Computed values

formula; symmetry; system; method; remark; result
hydrolysis of the Si–H bond of the silicon cluster model SiH(SiH3)F-H in water; -; in neat water with 3 additional explicit waters, associative route; ωB97M-V/C-PCM//B3LYP-D4; "this method missed its lab check; the change with temperature is unreliable"; "common logarithm of the transition-state theory (TST) rate per bond per second in pure water at 80 °C 0.0; common logarithm of the transition-state theory (TST) rate per bond per second in pure water at 160 °C 1.1"
ordered Hf0.5Zr0.5O2; Pc, monoclinic; Rh_Hf, overall spin moment 1 μB when the defect charge is 0, 0 μB when it is -1; DFT (r2SCAN); such values missed their lab check; spectral width of the emission at T = 0 K (e⁻ capture, initial q = 0) 0.51 eV
Hf0.5Zr0.5O2 on Si(001) with an interfacial SiO2 layer; -; "Si atom (bonded to 1 H at 1.72 Å and 4 Si at 2.33 to 2.52 Å; bonded to the added H; 7.4 Å into the Si from the Si/SiO2 interface at the channel's upper face) at interstitial H (charge -1; 7.4 Å into the Si from the Si/SiO2 interface at the channel's lower face) in a stack"; PBEsol ΔSCF on HSE06 geometries; "atoms' shifts narrowly missed their lab check; one small model of the interface; the frozen core made Si's shifts 12% too large in test molecules"; "Si 2p core-level shift relative to the same atom in the defect-free structure -0.39 eV; Si 2p initial-state shift referenced to the same atom without the defect -0.40 eV; final-state contribution to the Si 2p core-level shift relative to the same atom without the defect 0.01 eV"
ZnGaInO4; P2/m, monoclinic; nearest-neighbor F_O–Li_Zn pair, cation-ordered model, O sublattice site surrounded by 3 In + 1 Zn at 2.12 Å on average, spin moment 1 μB at charge +1 and 0 μB at charge 0, higher-energy local minimum at charge +1; hybrid DFT (HSE06); -; "(+1/0) thermodynamic transition level above the valence band edge 0.20 eV; donor ionization energy (+1/0) 2.82 eV"
Ta2O5 (amorphous, 4.7 surface OH per nm²); -; "N atom (in C7H12HfNO; bonded to 2 C and Hf; accepting an H bond from O) of the adsorbed product of the step O-Hf(C5H5)(NMe2)2* + H2O → O-Hf(C5H5)(NMe2)(OH)* + HNMe2 (earlier: HfCp(NMe2)3 binds at O-H and loses NMe2 as HNMe2), 0.79 nm⁻² coverage"; PBEsol ΔSCF on r2SCAN+rVV10 geometries; "not checked against measurements; one small patch, and a learned potential made the glass; the surface is metastable, as it has a lower form; the product may have lower forms"; N 1s core-level shift (CLS) vs. N bonded to 2 C and Hf in gas-phase CpHf(NMe2)3, averaged over 3 such atoms -0.10 eV
anatase TiO2; -; Cu_Ti, overall spin moment 2 μB when the defect charge is -1, 1 μB when it is -2; HISS + one-dimensional multiphonon theory with HSE06 coupling; "a lower electronic state was found; the host also self-traps holes; other routes probably dominate; such values missed their lab check badly, and real capture can be far faster"; hole trapping cross-section at 300 K, direct multiphonon mechanism, trap charge -2 before capture 1.6e-19 cm²
gaseous CrO2H(NMe2); -; name: (dimethylamido)hydridodioxochromium; r2SCAN-D4//ωB97X-D3(BJ); "not checked against measurements; the double hybrid and the other functionals disagree"; "adiabatic IE with rearrangement upon ionization 7.16 eV; electron affinity (vertical) 1.04 eV; adiabatic electron affinity (AEA) 1.75 eV; vertical detachment energy of the anion 2.42 eV"
bare W(110); -; ordered monolayer of the phosphonic acid C11H23O3P (R-PO(OH)2 → RPO3H* + ½ H2, R = undec-10-enyl), 4.04 molecules per nm², 2 per cell; rev-vdW-DF2; "this kind of calculation missed its lab check; such tilts were far too large"; average cant angle of the tails, measured from the surface normal 44.5 degrees